{"formula": "trigonal RuGe4", "sg": "P3121", "xc": "DFT (LDA)", "remark": "doubtful: it includes the strain energy of another functional's geometry", "formation energy [eV per atom]": -0.1}
{"formula": "trigonal NbPt4SSe9", "sg": "P3m1", "xc": "PET-MAD-S 1.6 (machine-learned potential)", "remark": "doubtful: it includes the strain energy of another functional's geometry", "formation energy [eV per atom]": -0.6}
{"formula": "cubic V6RhPd", "sg": "Pm-3", "xc": "DFT-PBEsol", "formation energy [eV per atom]": -0.2}
{"formula": "tetragonal KGeO", "sg": "I4/mmm", "xc": "MACE-MPA-0 (machine-learned potential)", "formation energy [eV per atom]": -1.0}
{"formula": "hexagonal AlSb", "sg": "P63/mmc", "measured": "AlSb (F-43m): formation enthalpy -12.034 kcal/mol, or -0.26092 eV/atom (298 K)", "xc": "r²SCAN-L", "formation energy [eV per atom]": 0.0}
{"formula": "tetragonal Al5PtNi2", "sg": "I4/mmm", "xc": "PET-OMat-S (machine-learned potential)", "formation energy [eV per atom]": -0.6}
{"formula": "Li5Si", "sg": "P-62m", "xc": "SCAN", "remark": "doubtful: it includes the strain energy of another functional's geometry", "formation energy [eV per atom]": -0.2}
{"formula": "tetragonal NiGe", "sg": "I4/mmm", "xc": "DFT (LDA)", "formation energy [eV per atom]": -0.2}
{"formula": "tetragonal Co3Ag3Sn2", "sg": "P-4m2", "xc": "DFT (r2SCAN)", "remark": "doubtful", "formation energy [eV per atom]": 0.3}
{"formula": "La2Er2In2O", "sg": "I4/mmm", "xc": "DFT-PBEsol", "formation energy [eV per atom]": -1.2}
{"formula": "rhombohedral Ta4Ge3P", "sg": "R-3m", "xc": "optPBE-vdW", "formation energy [eV per atom]": -0.1}
{"formula": "monoclinic Zn3CdSe4", "sg": "Cm", "xc": "PBEsol+D3(BJ)", "remark": "doubtful: it includes the strain energy of another functional's geometry", "formation energy [eV per atom]": -0.5}
{"formula": "CdAl4P4Te", "sg": "R3m", "xc": "hybrid DFT (HSE06)", "formation energy [eV per atom]": -0.6}
{"formula": "trigonal Mo3Ir2NiSi3", "sg": "P3m1", "xc": "DFT (LDA)", "formation energy [eV per atom]": 0.0}
{"formula": "monoclinic Ca3Mg2Ge4", "sg": "C2/m", "xc": "WC", "formation energy [eV per atom]": -0.6}
{"formula": "trigonal MgHf2Ni4Al", "sg": "P-3m1", "xc": "DFT-PBEsol", "formation energy [eV per atom]": -0.5}